Li2HgHfF8 in I-4 by r2SCAN => theoretical least direct gap with spin-orbit coupling 4.59 eV